| compound | space group | case | functional | remark | result |
|---|---|---|---|---|---|
| monoclinic ZrO$_{2}$ | - | Mn-on-Zr substitution (MnZr), ground-state configuration in each charge state | DD-r2SCAN | the supercell may bias an open shell's anisotropy; not checked against measurements | lowest eigenvalue of the elastic dipole tensor in charge state -2, with the Fermi level at the VBM (positive for lattice expansion) 1.5 eV; middle eigenvalue of the elastic dipole tensor, charge state -2, E$_{F}$ at the valence band maximum (positive for lattice expansion) 2.0 eV; largest principal value of the elastic dipole tensor in charge state -2 with the Fermi level at the VBM (positive for lattice expansion) 10.5 eV |
| diamond cubic Si | - | N substitutional paired with a Zn substitutional (NSi–ZnSi), ground-state configuration in each charge state | DD-r2SCAN | - | algebraically smallest eigenvalue of P$_{ij}$, the elastic dipole tensor, in the 0 charge state (positive if the crystal expands) -19.9 eV; intermediate eigenvalue of the elastic dipole tensor in charge state 0 (positive for lattice expansion) -12.9 eV; elastic dipole tensor, max. principal value (q = 0, > 0 for expansion) -8.1 eV |
| monoclinic HfO2 | P21/c | Ti on Hf's site, in its lowest form at each charge | r²SCAN | not checked against measurements | algebraically smallest eigenvalue of P$_{ij}$, the elastic dipole tensor, in the 0 charge state (positive if the crystal expands) -9.3 eV; intermediate eigenvalue of the elastic dipole tensor in charge state 0 (positive for lattice expansion) -6.2 eV; elastic dipole tensor, max. principal value (q = 0, > 0 for expansion) -4.7 eV |
| C54 TiSi$_{2}$ | - | Nb-on-Ti substitution (NbTi) | GGA-PBEsol | not checked against measurements | lowest principal value of the force dipole tensor (positive when it dilates the crystal) 1.3 eV; median of the three elastic dipole tensor eigenvalues (positive when the crystal tends to expand) 1.5 eV; largest principal value of the elastic dipole tensor (positive for lattice expansion) 2.0 eV |
| zircon-type HfSiO$_{4}$ | - | oxygen divacancy (VO–VO), ground-state configuration in each charge state | r²SCAN | not checked against measurements | lowest eigenvalue of the elastic dipole tensor in charge state +4, with the Fermi level at the VBM (positive for lattice expansion) 0.9 eV; middle eigenvalue of the elastic dipole tensor, charge state +4, E$_{F}$ at the valence band maximum (positive for lattice expansion) 5.9 eV; largest principal value of the elastic dipole tensor in charge state +4 with the Fermi level at the VBM (positive for lattice expansion) 15.1 eV |
| cubic diamond (C) | - | N interstitial (N$_{i}$), ground-state configuration in each charge state | HSE | - | algebraically smallest eigenvalue of P$_{ij}$, the elastic dipole tensor, in the 0 charge state (positive if the crystal expands) 11.8 eV; intermediate eigenvalue of the elastic dipole tensor in charge state 0 (positive for lattice expansion) 13.8 eV; elastic dipole tensor, max. principal value (q = 0, > 0 for expansion) 59.7 eV |
| MnP-type NiSi | - | Al-on-Ni substitution paired with a Ni monovacancy (AlNi–VNi), in the energetically most favorable arrangement on its migration route | r²SCAN | a rival form or path lies close; not checked against measurements | lowest principal value of the force dipole tensor (positive when it dilates the crystal) 0.5 eV; median of the three elastic dipole tensor eigenvalues (positive when the crystal tends to expand) 2.8 eV; largest principal value of the elastic dipole tensor (positive for lattice expansion) 5.4 eV |
| θ-CuAl$_{2}$ | I4/mcm | Zr-on-Al substitution (ZrAl) | GGA-PBEsol | not checked against measurements | lowest principal value of the force dipole tensor (positive when it dilates the crystal) -0.9 eV; median of the three elastic dipole tensor eigenvalues (positive when the crystal tends to expand) 3.5 eV; largest principal value of the elastic dipole tensor (positive for lattice expansion) 9.1 eV |
| rock-salt MgO | - | As interstitial (As$_{i}$), in the energetically most favorable arrangement on its migration route | GGA-PBEsol | not checked against measurements | lowest eigenvalue of the elastic dipole tensor in charge state +3, with the Fermi level at the VBM (positive for lattice expansion) 31.0 eV; middle eigenvalue of the elastic dipole tensor, charge state +3, E$_{F}$ at the valence band maximum (positive for lattice expansion) 31.0 eV; largest principal value of the elastic dipole tensor in charge state +3 with the Fermi level at the VBM (positive for lattice expansion) 39.7 eV |
| sinoite (Si$_{2}$N$_{2}$O) | - | H interstitial (H$_{i}$), ground-state configuration in each charge state | r²SCAN | not checked against measurements | lowest eigenvalue of the elastic dipole tensor in charge state +1, with the Fermi level at the VBM (positive for lattice expansion) -4.9 eV; middle eigenvalue of the elastic dipole tensor, charge state +1, E$_{F}$ at the valence band maximum (positive for lattice expansion) -3.3 eV; largest principal value of the elastic dipole tensor in charge state +1 with the Fermi level at the VBM (positive for lattice expansion) -2.2 eV |
| L12 Al$_{3}$Sc | - | Sb-on-Al substitution (SbAl) | RPBE | not checked against measurements | lowest principal value of the force dipole tensor (positive when it dilates the crystal) 4.8 eV; median of the three elastic dipole tensor eigenvalues (positive when the crystal tends to expand) 4.8 eV; largest principal value of the elastic dipole tensor (positive for lattice expansion) 4.9 eV |
| ZrSiO$_{4}$ | I4$_{1}$/amd | Si monovacancy (VSi), ground-state configuration in each charge state | r²SCAN | not checked against measurements | lowest eigenvalue of the elastic dipole tensor in charge state -4, with the Fermi level at the VBM (positive for lattice expansion) 17.6 eV; middle eigenvalue of the elastic dipole tensor, charge state -4, E$_{F}$ at the valence band maximum (positive for lattice expansion) 17.6 eV; largest principal value of the elastic dipole tensor in charge state -4 with the Fermi level at the VBM (positive for lattice expansion) 29.8 eV |
| B4 ZnO | - | H interstitial (H$_{i}$), in the energetically most favorable arrangement on its migration route | r²SCAN | a rival form or path lies close; not checked against measurements | lowest eigenvalue of the elastic dipole tensor in charge state +1, with the Fermi level at the VBM (positive for lattice expansion) 8.6 eV; middle eigenvalue of the elastic dipole tensor, charge state +1, E$_{F}$ at the valence band maximum (positive for lattice expansion) 9.0 eV; largest principal value of the elastic dipole tensor in charge state +1 with the Fermi level at the VBM (positive for lattice expansion) 9.0 eV |
| BN | F-43m | Ga on B's site next to a vacancy of B, in the lowest form on its migration path | r²SCAN | not checked against measurements | lowest eigenvalue of the elastic dipole tensor in charge state -3, with the Fermi level at the VBM (positive for lattice expansion) 23.9 eV; middle eigenvalue of the elastic dipole tensor, charge state -3, E$_{F}$ at the valence band maximum (positive for lattice expansion) 34.7 eV; largest principal value of the elastic dipole tensor in charge state -3 with the Fermi level at the VBM (positive for lattice expansion) 38.8 eV |
| wurtzite AlN | - | Si-on-Al substitution (SiAl), ground-state configuration in each charge state | HSE | not checked against measurements | lowest eigenvalue of the elastic dipole tensor in charge state +1, with the Fermi level at the VBM (positive for lattice expansion) -8.3 eV; middle eigenvalue of the elastic dipole tensor, charge state +1, E$_{F}$ at the valence band maximum (positive for lattice expansion) -8.3 eV; largest principal value of the elastic dipole tensor in charge state +1 with the Fermi level at the VBM (positive for lattice expansion) 1.8 eV |
| cubic Y2O3 | Ia-3 | N on O's site, in its lowest form at each charge | HSE | the supercell may bias an open shell's anisotropy; not checked against measurements | algebraically smallest eigenvalue of P$_{ij}$, the elastic dipole tensor, in the 0 charge state (positive if the crystal expands) 0.9 eV; intermediate eigenvalue of the elastic dipole tensor in charge state 0 (positive for lattice expansion) 2.6 eV; elastic dipole tensor, max. principal value (q = 0, > 0 for expansion) 4.8 eV |
| 4H-SiC | P63mc | interstitial H next to interstitial N, in its lowest form at each charge | HSE | not checked against measurements | lowest eigenvalue of the elastic dipole tensor in charge state +1, with the Fermi level at the VBM (positive for lattice expansion) 7.6 eV; middle eigenvalue of the elastic dipole tensor, charge state +1, E$_{F}$ at the valence band maximum (positive for lattice expansion) 12.6 eV; largest principal value of the elastic dipole tensor in charge state +1 with the Fermi level at the VBM (positive for lattice expansion) 31.2 eV |
| α-Al$_{2}$O$_{3}$ | - | Hf-on-Al substitution (HfAl), ground-state configuration in each charge state | r²SCAN | not checked against measurements | lowest eigenvalue of the elastic dipole tensor in charge state -1, with the Fermi level at the VBM (positive for lattice expansion) 14.1 eV; middle eigenvalue of the elastic dipole tensor, charge state -1, E$_{F}$ at the valence band maximum (positive for lattice expansion) 34.0 eV; largest principal value of the elastic dipole tensor in charge state -1 with the Fermi level at the VBM (positive for lattice expansion) 34.0 eV |
| beta-Si3N4 | P63/m | Ir on Si's site, in its lowest form at each charge | r²SCAN | not checked against measurements | lowest eigenvalue of the elastic dipole tensor in charge state +1, with the Fermi level at the VBM (positive for lattice expansion) 3.9 eV; middle eigenvalue of the elastic dipole tensor, charge state +1, E$_{F}$ at the valence band maximum (positive for lattice expansion) 13.0 eV; largest principal value of the elastic dipole tensor in charge state +1 with the Fermi level at the VBM (positive for lattice expansion) 13.2 eV |
| zinc-blende SiGe | - | Hg-on-Si substitution (HgSi), ordered alloy, ground-state structure in each charge state | HSE | the spin is unsure; not checked against measurements | algebraically smallest eigenvalue of P$_{ij}$, the elastic dipole tensor, in the 0 charge state (positive if the crystal expands) 3.3 eV; intermediate eigenvalue of the elastic dipole tensor in charge state 0 (positive for lattice expansion) 3.3 eV; elastic dipole tensor, max. principal value (q = 0, > 0 for expansion) 11.4 eV |
| HfZrO$_{4}$ | Pc | Ga-on-Hf substitution (GaHf), ordered alloy, ground-state structure in each charge state | r²SCAN | not checked against measurements | lowest eigenvalue of the elastic dipole tensor in charge state -1, with the Fermi level at the VBM (positive for lattice expansion) -3.0 eV; middle eigenvalue of the elastic dipole tensor, charge state -1, E$_{F}$ at the valence band maximum (positive for lattice expansion) -2.0 eV; largest principal value of the elastic dipole tensor in charge state -1 with the Fermi level at the VBM (positive for lattice expansion) 4.4 eV |
| InGaZnO$_{4}$ | P2/m | Al-on-Ga substitution paired with a N-on-O substitution (AlGa–NO), cation-ordered structure, lowest-energy configuration for each charge state | DD-r2SCAN | the pair may not be bound; not checked against measurements | lowest eigenvalue of the elastic dipole tensor in charge state -1, with the Fermi level at the VBM (positive for lattice expansion) -3.0 eV; middle eigenvalue of the elastic dipole tensor, charge state -1, E$_{F}$ at the valence band maximum (positive for lattice expansion) -2.0 eV; largest principal value of the elastic dipole tensor in charge state -1 with the Fermi level at the VBM (positive for lattice expansion) 0.0 eV |
| alpha-quartz SiO2 | P3221 | interstitial H, in the lowest form on its migration path | r²SCAN | a rival form or path lies close; not checked against measurements | lowest eigenvalue of the elastic dipole tensor in charge state -1, with the Fermi level at the VBM (positive for lattice expansion) -3.1 eV; middle eigenvalue of the elastic dipole tensor, charge state -1, E$_{F}$ at the valence band maximum (positive for lattice expansion) 6.6 eV; largest principal value of the elastic dipole tensor in charge state -1 with the Fermi level at the VBM (positive for lattice expansion) 8.4 eV |
| beta-Ga$_{2}$O$_{3}$ | C2/m | Ni interstitial (Ni$_{i}$), in the energetically most favorable arrangement on its migration route | GGA-PBEsol | a rival form or path lies close; the supercell may bias an open shell's anisotropy; not checked against measurements | lowest eigenvalue of the elastic dipole tensor in charge state +1, with the Fermi level at the VBM (positive for lattice expansion) 5.6 eV; middle eigenvalue of the elastic dipole tensor, charge state +1, E$_{F}$ at the valence band maximum (positive for lattice expansion) 12.6 eV; largest principal value of the elastic dipole tensor in charge state +1 with the Fermi level at the VBM (positive for lattice expansion) 14.2 eV |
| face-centered cubic Ir | - | Cr–vacancy pair (CrIr–VIr), in the energetically most favorable arrangement on its migration route | RPBE | a rival form or path lies close; the same calculation in PBEsol missed its lab check | lowest principal value of the force dipole tensor (positive when it dilates the crystal) -16.2 eV; median of the three elastic dipole tensor eigenvalues (positive when the crystal tends to expand) -16.2 eV; largest principal value of the elastic dipole tensor (positive for lattice expansion) -15.6 eV |
| zinc-blende GaP | F$\bar{4}$3m | Si-on-Ga substitution paired with a Ga monovacancy (SiGa–VGa), in the energetically most favorable arrangement on its migration route | HSE | not checked against measurements | lowest eigenvalue of the elastic dipole tensor in charge state -2, with the Fermi level at the VBM (positive for lattice expansion) -10.2 eV; middle eigenvalue of the elastic dipole tensor, charge state -2, E$_{F}$ at the valence band maximum (positive for lattice expansion) -9.6 eV; largest principal value of the elastic dipole tensor in charge state -2 with the Fermi level at the VBM (positive for lattice expansion) -8.4 eV |
| zinc-blende ZnS | F$\bar{4}$3m | P-on-S substitution (PS), ground-state configuration in each charge state | DD-r2SCAN | not checked against measurements | algebraically smallest eigenvalue of P$_{ij}$, the elastic dipole tensor, in the 0 charge state (positive if the crystal expands) -1.1 eV; intermediate eigenvalue of the elastic dipole tensor in charge state 0 (positive for lattice expansion) 3.1 eV; elastic dipole tensor, max. principal value (q = 0, > 0 for expansion) 3.1 eV |
| zinc-blende AlAs | F$\bar{4}$3m | C-on-As substitution paired with an O-on-As substitution (CAs–OAs), ground-state configuration in each charge state | DD-r2SCAN | not checked against measurements | algebraically smallest eigenvalue of P$_{ij}$, the elastic dipole tensor, in the 0 charge state (positive if the crystal expands) -28.3 eV; intermediate eigenvalue of the elastic dipole tensor in charge state 0 (positive for lattice expansion) -28.2 eV; elastic dipole tensor, max. principal value (q = 0, > 0 for expansion) -13.0 eV |
| CaF$_{2}$ | Fm$\bar{3}$m | O-on-F substitution (OF), ground-state configuration in each charge state | HSE | a doubtful state; not checked against measurements | lowest eigenvalue of the elastic dipole tensor in charge state +1, with the Fermi level at the VBM (positive for lattice expansion) 0.9 eV; middle eigenvalue of the elastic dipole tensor, charge state +1, E$_{F}$ at the valence band maximum (positive for lattice expansion) 4.1 eV; largest principal value of the elastic dipole tensor in charge state +1 with the Fermi level at the VBM (positive for lattice expansion) 7.1 eV |
| bixbyite In2O3 | Ia-3 | interstitial Au, in the lowest form on its migration path | GGA-PBEsol | not checked against measurements | lowest eigenvalue of the elastic dipole tensor in charge state +1, with the Fermi level at the VBM (positive for lattice expansion) 11.9 eV; middle eigenvalue of the elastic dipole tensor, charge state +1, E$_{F}$ at the valence band maximum (positive for lattice expansion) 19.9 eV; largest principal value of the elastic dipole tensor in charge state +1 with the Fermi level at the VBM (positive for lattice expansion) 23.5 eV |
| rhombohedral LaAlO$_{3}$ | - | Mg-on-Al substitution (MgAl), ground-state configuration in each charge state | r²SCAN | rough, as the host's stress is far from linear; not checked against measurements | lowest eigenvalue of the elastic dipole tensor in charge state -1, with the Fermi level at the VBM (positive for lattice expansion) 8.3 eV; middle eigenvalue of the elastic dipole tensor, charge state -1, E$_{F}$ at the valence band maximum (positive for lattice expansion) 9.2 eV; largest principal value of the elastic dipole tensor in charge state -1 with the Fermi level at the VBM (positive for lattice expansion) 9.2 eV |